[r²SCAN] Hf2NiPd3Al2 intermetallic in P3m1, #156: interband ε2 (3 eV) = 15, interband ε2 (5 eV) = 7.3
[r²SCAN] Pb2MgO5 in Cmcm: volume = 14.6 Å³ per atom
[r2SCAN+rVV10] potassium tantalum sulfide (K4Ta2S11) in P-1, #2: bulk over shear modulus = 2.09, longitudinal sound speed = 2.85 km/s, transverse sound speed = 1.54 km/s, mean sound speed = 1.72 km/s, Debye temperature = 173 K, minimum lattice thermal conductivity = 0.38 W/(m K)
[HSE] lanthanum vanadium selenide (LaVSe4) in P-1, #2: computed band gap = 1.78 eV